Computed values

According to HSE06 on r2SCAN geometries, an O atom (bonded to 1 In and 2 Ga at 1.85 to 2.27 Å) in amorphous In-Ga-Zn oxide (In:Ga:Zn = 3:2:1) (defect-free, quenched sample 7) (remark: such values missed their lab check; a learned potential made the glass) has a quadrupole coupling C_Q of ¹⁷O of 2.93 MHz.
At the rev-vdW-DF2 level, *C2H5 + *O → *C2H4 + *OH on Ir(100) (remark: not checked against measurements) shows a reaction energy (each species adsorbed separately) of -0.62 eV.
At the PBEsol on r2SCAN geometries level, vacancy-mediated migration of zirconium in TiSi2 (space group Cmcm, No. 63) (on the Ti site, paired with a V_Ti, axes a < c < b) (remark: not checked against measurements) shows a solute-vacancy binding energy (positive if they attract) of 0.06 eV.
According to DD-PBE0 on HSE06 geometries, the Nb_Ga defect in monoclinic Ga2O3 (charge +1, spin 1/2, on the Ga site with 6 O at a mean 2.00 Å, about Cs symmetry, nucleus: O with 2 Ga at 1.85 to 1.97 Å and 1 Nb at 2.00 Å, 2.0 Å from the atom with the most spin, mean of 2 alike) has an isotropic ¹⁷O hyperfine coupling a of 4.26 MHz, an axial ¹⁷O hyperfine coupling b (A∥ = a + 2b) of -4.66 MHz, a quadrupole coupling eQVzz/h of ¹⁷O of -3.09 MHz and a net spin on the atom (in its Voronoi cell) of 0.042 electrons.
At the rev-vdW-DF2 level, N2H4 adsorbed on Mo(110) precovered with 2.3 acac per nm² (1.75 nm² cell, acac: acetylacetonate) (remark: the layer has a lower arrangement that the search missed) shows a net Bader charge on the adsorbate of 0.13 e, a work function change on adsorption of -0.34 eV and a highest harmonic wavenumber of the adsorbate of 3362 cm-1.
According to HSE, the Pt_Ga defect in zinc-blende GaP has a highest stable charge of 1 e.
According to ωB97X-D3(BJ), gaseous PMe2(OiPr) (name: isopropoxydimethylphosphine) has a zero-point energy of 4.772 eV.
At the r2SCAN+rVV10 level, P42/nmc-phase ZrO2 whose cation sites are 12.5% Tb and whose O sites are 3.12% vacant, the vacancies compensating the dopant (zero stress, one Zr28Tb4O62 special quasirandom structure (SQS)) shows a mean Bader charge of Tb of 2.22 e, a mean Bader charge of Zr of 2.69 e and a mean Bader charge of O of -1.36 e.
According to r²SCAN, an O atom (bonded to 4 In at 2.05 to 2.47 Å) (the lower in coupling of 2 such) in amorphous oxide of In and Zn in the atomic ratio 5:1 (pristine, quenched model 7) (remark: such values missed their lab check; a learned potential made the glass) has a quadrupole coupling C_Q of ¹⁷O of -3.33 MHz and a field-gradient asymmetry η of 0.53.
According to rev-vdW-DF2, the band of the O-H stretch of hydrogen-bonded OH bonded to Si (the lower in wavenumber of 2 such; one mode per cell) at the reacting site after the step Mg-O-H* + Hf(NMe2)4 → Mg-O-Hf(NMe2)3* + HNMe2 (earlier: MgCp2 binds at O-H and loses Cp as CpH, then H2O replaces the grafted group's Cp with OH, releasing CpH) on hydroxylated α-cristobalite SiO2(101) (single silanols, 4.9 OH/nm²) (1.6 nm² per periodic cell) (remark: not checked against measurements; the product may have lower forms) has an infrared intensity (per cell, field normal to the surface) of 1000 km/mol.
According to HSE06 on r2SCAN geometries, a Zn atom (bonded to 3 O; to 4 O without the defect; 3.60 Å from the defect) at interstitial H (charge -1; as a hydroxyl; nearest metals Zn at 2.3 Å, In at 2.5 Å, Ga at 2.8 Å, In at 3.0 Å and Zn at 3.2 Å) in amorphous phase of In-Ga-Zn-O with 5:1:6 cation stoichiometry (remark: such values missed their lab check; a learned potential made the glass; it may ionize in a larger cell; metals trap two of the electrons, and in HSE06 such forms are almost never as stable as charge +1; includes a lasting rearrangement of the glass) has a quadrupole coupling C_Q of ⁶⁷Zn of 55.9 MHz.
At the PBEsol + defect scattering theory level, the C_i–V_Al complex in Al2La (space group Fd-3m, No. 227) (remark: not checked against measurements; probably only metastable against splitting into two defects) shows a residual resistivity in the dilute limit of 44.0 μΩ cm per at.%.
According to B3LYP-D4/C-PCM with no outer waters, [Fe(C2O4)(OH)(H2O)3]⁻(aq) (octahedral, quintet, ligand bound by 2 carboxyl O; ligand, in any protonation state: oxalate) has a shortest bond length from Fe to the ligand's carboxyl O of 2.124 Å, a longest bond length from Fe to the ligand's carboxyl O of 2.186 Å, a bond length from Fe to hydroxide of 1.956 Å, a shortest bond length from Fe to water of 2.240 Å and a longest bond length from Fe to water of 2.276 Å.
According to BEEF-vdW on rescaled rev-vdW-DF2 geometries, a chemisorbed atomic F layer on the Pd(111) surface (10.1 F atoms per nm²) (remark: the same calculation in rev-vdW-DF2 missed its lab check on pure metals; metastable, as a structure with a displaced host atom lies lower) has a mean adsorption energy per F atom (F taken from gaseous HF minus ½ H2, negative if exothermic) of 0.84 eV.
According to r2SCAN+rVV10//rev-vdW-DF2, SiH4 adsorbed on Ru/Si-terminated CsCl-type RuSi(110) precovered with 6.2 CO per nm² (slab cell with a surface area of 0.97 nm²) (remark: the same calculation in rev-vdW-DF2 missed its lab check on clean surfaces; it may split as it lands) has an adsorption energy (negative if bound) of -1.19 eV.
At the harmonic transition-state theory on r2SCAN+rVV10//rev-vdW-DF2 level, the reaction HCOOH* → HCO* + OH* on Rh(211) precovered with 1.7 (MeCp) per nm² (slab cell with a surface area of 1.78 nm²) (remark: the same calculation in rev-vdW-DF2 missed its lab check on clean surfaces' barriers; the layer has a lower arrangement that the search missed; the slab's lower magnetic state isn't used) shows a log10 of the forward rate constant in s⁻¹ (200 °C) of 7.6, a log10 of the forward rate constant in s⁻¹ (300 °C) of 8.6 and a log10 of the forward rate constant in s⁻¹ (400 °C) of 9.3.
At the r2SCAN+rVV10 on rescaled r2SCAN geometries level, Cl migration by the interstitial mechanism in RuO2 (space group P42/mnm) (at rest Cl takes a site of O and pushes that atom out) (remark: not checked against measurements; run without spin, though r2SCAN would give the crystal moments; an unconverged hop may be higher; reaching this path from the most stable site may cost more) shows a migration barrier for diffusion in three dimensions (without zero-point energy) of 0.89 eV and a migration barrier for diffusion in three dimensions (with zero-point energy from r2SCAN) of 0.88 eV.
According to HSE06-D3//r2SCAN+rVV10, ZrCl4 on AlN(0001) where there are three F to every four outermost Al atoms (molecular adsorption, coverage 1.00 nm⁻²) (remark: not checked against measurements; the slab has an unscreened polarization field; a bond of the surface opens) has an adsorption energy (negative if bound) of -3.65 eV.
According to r2SCAN+rVV10, the reaction O-H* + O-AlMe(OiPr)* → (O)2Al(OiPr)* + CH4 (later ligand exchange; following O-H* + AlMe2(OiPr) → O-AlMe(OiPr)* + CH4; the grafted Al is bonded to one O and one OH of the surface) on hydroxylated (0001) slab of hexagonal La2O3 bearing 10.0 OH per square nanometer of surface (in-plane supercell area 1.20 nm²) (remark: not checked against measurements; may be largely strain) has a reaction energy (to the separated products) of 0.02 eV, a reaction energy (to the adsorbed products, before desorption) of -0.17 eV and a desorption energy of the gaseous product of 0.20 eV.
At the HISS level, the Bi_Si–N_i complex in diamond cubic Si (space group Fd-3m, No. 227) (total spin moment of 0 μB in the +2 charge state and 1 μB in the +1 charge state) (remark: such values missed their lab check) shows a vertical emission energy if radiative (electron capture at charge +2) of 0.98 eV, a vertical photoionization energy (electron release from charge +1) of 1.29 eV, a vertical emission energy if radiative (hole capture at charge +1) of 0.13 eV and a vertical photoionization energy (hole release from charge +2) of 0.44 eV.
According to ωB97M-V/SMD//B3LYP-D4, Int-1 in the solution-phase oxidation of the Ge-Si bond in the SiGe model Ge(SiH3)(OH)F-SiH3 by H2O2 in water (3 further explicit waters, etchant at 1 mol/L, multistep oxidation; at this point: with the bond whole) has a Ge-Si Wiberg bond order (bond to the leaving group) of 0.55, an intrinsic atomic orbital charge on the central Ge of 0.65 e and an intrinsic atomic orbital charge on the leaving Si of 0.76 e.
According to r²SCAN, an O atom (neighbours Ga at 1.87 Å (which has 3 O), Ga at 1.88 Å (5 O), Ga at 1.98 Å (5 O); 3.06 Å from the defect) at an O vacancy (charge 0; the missing O was bonded to 3 Ga; nearest metals Ga at 1.4 Å, Ga at 1.6 Å, Ga at 2.0 Å, Zn at 3.4 Å and Ga at 3.5 Å) in amorphous Ga-Zn oxide (Ga:Zn = 2:1) (remark: not checked against measurements; a learned potential made the glass; with the core hole its sign may differ) has an initial-state O 1s binding-energy shift (relative to its element's mean in the defect-free film) of -0.40 eV and an initial-state O 1s binding-energy shift (relative to the same atom without the defect) of -0.41 eV.
According to PBE0-D4//rev-vdW-DF2, solid Cr(C4H6)(CO)4 (C4H6 has SMILES C=CC=C) (molecular crystal, space group P-1, 2 formula units per primitive cell) (remark: the same calculation in rev-vdW-DF2 missed its lab check on differences between like compounds) has a static sublimation energy (no vibrations) of 81.1 kJ/mol, a sublimation enthalpy at 298 K of 75.5 kJ/mol and a D4 dispersion part of the static sublimation energy of 80.1 kJ/mol.
At the r2SCAN + transition-state theory with a kT/h prefactor level, a Si dangling bond with three Si back-bonds in the near-interface region of Si(001) covered by HfSiO4 (0.5 Å into the Si from interface 2, the lower (001) face of Si against HfSiO4, total charge 0, reaction: Si-H + H2O → Si-OH + H2) (remark: one path at one site in one model; not checked against measurements) shows a log10 of the zero-point-corrected forward rate per second (at 125 °C) of -1.2, a log10 of the zero-point-corrected forward rate per second (at 400 °C) of 4.8, a log10 of the zero-point-corrected reverse rate per second (at 125 °C) of -8.9 and a log10 of the zero-point-corrected reverse rate per second (at 400 °C) of 0.2.
According to RPBE-D3//r2SCAN+rVV10, ZrCl4 adsorbed on GaN(10-10), with one OH on each top Ga and one H on each top N (coverage 1.01 per nm², intact) (remark: not checked against measurements) has an adsorption energy (negative if bound) of -2.02 eV.
At the r2SCAN + Landauer transport level, Mn substituting for Ni at the Σ7 (321)[-111] symmetric tilt grain boundary in CsCl-type NiAl (3.26 solute atoms per nm²) (remark: this method missed its lab check on pure metals' clean boundaries; the functionals differ widely on the added resistance; what a magnetic solute adds depends strongly on the functional; may not be converged) shows a specific resistance of one spin channel alone (spin up) of 1.30 fΩ m² and a specific resistance of one spin channel alone (spin down) of 1.95 fΩ m².
At the PBEsol on rescaled r2SCAN geometries level, the Br_i defect in TiAl3 (space group I4/mmm, No. 139) (Br_Al plus the kicked-out Al atom, p_HBr = p_H2 = 1 bar, competing compounds not considered) (remark: not checked against measurements) shows a log10 of the solubility in Br atoms per host atom (100 °C) of -69.4, a log10 of the solubility in Br atoms per host atom (400 °C) of -40.5 and a log10 of the solubility in Br atoms per host atom (800 °C) of -27.0.
According to HSE, O vacancy with added H near the amorphous SiO2/amorphous InGaZnO4 interface (1.5 angstroms inside the SiO2 (amorphous) from interface 2) (remark: one site in one model; includes a wider rearrangement of the stack; an unsure charge correction; the passivant doesn't stay bonded at the defect; not checked against measurements) has a binding energy (positive if bound) relative to interstitial H 4.1 Å into the amorphous SiO2 (Fermi level at the VBM of amorphous InGaZnO4) of 0.98 eV and a binding energy (positive if bound) relative to interstitial H 4.1 Å into the amorphous SiO2 (Fermi level at the CBM of amorphous InGaZnO4) of 0.98 eV.
According to ωB97M-V/C-PCM//B3LYP-D4, the aqueous cleavage of the Ge-Ge bond of Ge(GeH3)(OH)2-GeH3 (a cluster model of germanium) by HF2⁻ (1 further explicit water, etchant at 1 mol/L, associative path) (remark: this method missed its lab check; with so few waters the separated reactants lie too high, so the etchant seems too reactive) has a Gibbs energy of the reactant complex relative to the separated reactants (25 °C) of 13.2 kJ/mol, a Gibbs energy of the first transition state relative to the separated reactants (Ge-F forms, 25 °C) of 56.0 kJ/mol, a Gibbs energy of the first intermediate relative to the separated reactants (adduct, 25 °C) of 29.8 kJ/mol, a Gibbs energy of the second transition state relative to the separated reactants (Ge-Ge breaks, 25 °C) of 99.9 kJ/mol, a Gibbs energy of the second intermediate relative to the separated reactants (with the bond broken and a new group on the center, 25 °C) of 100.7 kJ/mol and a Gibbs energy of the third transition state relative to the separated reactants (2 H transfers, 25 °C) of 110.7 kJ/mol.
At the r2SCAN-D4/SMD//B3LYP-D4 level, Ta–O bond cleavage in TaO(OH)2-OTaO(OH)2 (a cluster model of Ta2O5) by Cl⁻ in aqueous solution (alternative path (not the lowest found) with the incoming ligand adding to the metal first, 3 extra explicit waters, 1 M etchant) (remark: this method missed its lab check; the metal has fewer neighbors than in many solids, so may react far more easily than its film; the metal may hold too few waters; ωB97M-V's barriers on metals are below measured ones; forms with a further bridge, which can be much lower, were left out) shows a Gibbs energy barrier at 25 °C (largest rise from the reactants or any minimum reached first) of 65.0 kJ/mol.
At the PBEsol on HSE06 geometries level, the Y_Hf defect in polar orthorhombic HfO2 (space group Pca21, No. 29) (charge +1, spin 1, about C1 symmetry, nucleus: Hf with 7 O at 2.05 to 2.21 Å, 4.2 Å from the atom with the most spin) (remark: a lower, rearranged state exists; the defect's images may have set the spin's place; the electron may be partly the host's own) shows a net spin on the atom (in its Voronoi cell) of -0.012 electrons.
According to DD-RSH-CAM, interstitial Cl in InAlP2 (space group P-4m2) (remark: a lower state may be missing; a charge may not be stable; this method missed its lab check) has a transition level above valence band (+1/0) of 1.34 eV, a transition level below conduction band (+1/0) of 1.04 eV, a transition level above valence band (0/-1) of 1.43 eV and a transition level below conduction band (0/-1) of 0.94 eV.